Calculated properties

| compound | system | functional | remark | lattice thermal conductivity at 300 K (free paths limited by boundaries to 20 nm) [W/(m K)] | lattice thermal conductivity at 300 K (free paths limited by boundaries to 100 nm) [W/(m K)] | lattice thermal conductivity at 300 K (free paths limited by boundaries to 1000 nm) [W/(m K)] |
|---|---|---|---|---|---|---|
| 3C-SiC | substitutional I on the C site, charge +3, no free-carrier scattering, 1e20 defects/cm³ | r2SCAN + T-matrix and Boltzmann transport | this method missed its lab check on dopants that give free carriers; the defect's scattering is probably a little low; may not be converged in the phonon mesh | 27.7 | 56.4 | 85.5 |